DFT results

crystal	space group	case	functional	remark	result
Si(100)-(2×1) slab with one NH2 at the same end of every dimer in a row and one H at the opposite end	-	Hf atom (in Cl3Hf; bonded to 3 Cl, and to 2 N of the surface) of the adsorbed product of the step N-H* + HfCl4 → N-HfCl3* + HCl, adsorption density 0.85 nm⁻²	HSE06 ΔSCF on r2SCAN+rVV10 geometries	its lab check passed, but had no case like this; its calibration, in a metal, may not carry over; the product may have lower forms; less sure, as electrons probably drifted into a level that the hole pulls down; less sure for a transition metal in a compound	core-level Hf 4f7/2 binding energy (from the vacuum level of the adsorbate-free surface, calibrated to one measured line) 20.77 eV
tungsten mononitride	#221	interstitial Mn (Mn_i) diffusion	RPBE on r2SCAN geometries	not checked against measurements; a lower path may be missing	migration barrier (in all three dimensions) 5.41 eV; solution energy at the highest saddle (against bulk Mn) 5.63 eV